Crystal  System  Method  Remark  Result
Pbcn Hf0.5Zr0.5O2  on a (001) polar-phase template at -3% epitaxial strain, in its own energetically favored orientation, one Hf16Zr16O64 quasirandom configuration  LDA  not checked against measurements  shortest edge of the pseudocubic cell 4.847 Å; middle edge of the pseudocubic cell 5.042 Å; longest edge of the pseudocubic cell 5.723 Å
amorphous InGaZnO4  In atom (with a share of the trapped electrons; neighbours O at 2.10, 2.17 and 2.22 Å; nearest metal Ga at 2.57 Å; 5.11 Å from the defect) at an O vacancy holding one H (charge -1; as H on metal; the missing O was bonded to 1 In, 1 Ga and 2 Zn; nearest metals Zn at 1.9 Å, Zn at 2.1 Å, In at 2.7 Å, Ga at 2.7 Å and Zn at 3.1 Å)  r2SCAN  such values missed their lab check, which had only other elements; a learned potential made the glass; metals trap two of the electrons, and in HSE06 such forms are almost never as stable as charge +1  quadrupole coupling C_Q of ¹¹⁵In -337 MHz; field-gradient asymmetry η 0.64
amorphous-phase GeO2  reaction Ge-O + H2O → Ge-OH + H-O of one molecule with one Ge-O bond, no molecule present yet, one scissile bond of 1.75 Å chosen for a low-energy TS, Ge to be attacked linked to 4 O, leaving-group O linked to 2 Ge at 126° to that bond  r2SCAN+rVV10  a learned potential made the glass  Bader charge of the attacked Ge 2.51 e; Bader charge of the leaving O -1.24 e
amorphous phase of In-Ga-Zn-O with 3:1:1 cation stoichiometry  O atom (bonded to 2 In, 1 Ga and 1 Zn; 3.55 Å from the defect) at an O vacancy (charge +2; the missing O was bonded to 2 In and 2 Zn; nearest metals Zn at 2.2 Å, Zn at 2.7 Å, In at 2.9 Å, Ga at 3.1 Å and Ga at 3.1 Å)  r2SCAN  such values missed their lab check; a learned potential made the glass  quadrupole coupling C_Q of ¹⁷O -2.69 MHz; field-gradient asymmetry η 0.10
one Cl atom replacing one O atom in amorphous In-Ga oxide (In:Ga atomic ratio 2:1)  oxygen site, original nearest neighbors: Ga 1.85 Å, In 2.07 Å, In 2.11 Å  HISS  a learned potential made the glass; not checked against measurements; one site in one model; may include the glass's own relaxation  transition level below conduction band (+1/-1) -1.24 eV
the reaction SiF2CH3* → CH3* + SiF2* on Si-terminated C49-TiSi2(021) (axes a < c < b)  -  harmonic transition-state theory on rev-vdW-DF2  this method missed its lab check on barriers  log10 of the forward rate constant in s⁻¹ (200 °C) -0.1; log10 of the forward rate constant in s⁻¹ (300 °C) 2.0; log10 of the forward rate constant in s⁻¹ (400 °C) 3.6; log10 of the backward rate constant in s⁻¹ (300 °C, per site at unit coverages) 1.0
Hf0.5Zr0.5O2 in the polar orthorhombic Pca2_1 structure with Gd replacing 6.25% and Ga replacing 6.25% of the cations, charge-balanced by vacancies on 3.12% of the O sites  zero stress, one Hf14Zr14Gd2Ga2O62 SQS supercell, coherent switching, oxygen moving across the cation planes, Pbcm pathway  LDA  not checked against measurements; includes an atom's hop to another site  switching barrier 145.9 meV per formula unit; energy of the reversed state relative to the start, with the dopants left in place 5.2 meV per formula unit; spontaneous polarization (half the charge switched along c) 71.9 μC/cm²
O-transfer step from adsorbed RuOF to the Ru(0001) surface, RuOF* → RuF* + O*  -  optB88-vdW//rev-vdW-DF2  this method puts whole depositions too far uphill  reaction energy (each species adsorbed separately) -0.78 eV
LaF3 (0001)  reaction La(OCH3)* + F* + CH3OH(g) → La(OCH3)2* + HF(g) at a top La atom (originally bonded to 9 F), periodic surface cell, 1.33 nm² in area  rev-vdW-DF2//r2SCAN+rVV10  not checked against measurements  reaction energy of the ligand's uptake 0.48 eV
gaseous Co(acac)2  acac: acetylacetonato  PBE0-D3(BJ)  -  energy of the doublet relative to the quartet 52.7 kJ/mol
Pca2_1 HfO2 (111) slab in vacuum (5 cation layers)  P ∥ c, 4 H2O(ads) per face, 45 Å² cell  r2SCAN+rVV10  not checked against measurements  mean bond length in cation layer 1 (counted from the polarization's positive face) 2.117 Å; mean bond length in cation layer 2 (counted from the polarization's positive face) 2.121 Å; mean bond length in cation layer 3 (counted from the polarization's positive face) 2.122 Å; mean bond length in cation layer 4 (counted from the polarization's positive face) 2.121 Å; mean bond length in cation layer 5 (counted from the polarization's positive face) 2.125 Å
oxygen vacancy in 2:3:1 amorphous In-Ga-Zn oxide (In:Ga:Zn cation ratio)  model 7 (174 atoms/cell), Fermi level at E_C, reservoir ½O2  HSE06 (relaxed in HSE06)  a learned potential made the glass; not checked against measurements; a lower path may be missing  lowest formation energy plus long-range migration barrier (charge +2) 3.82 eV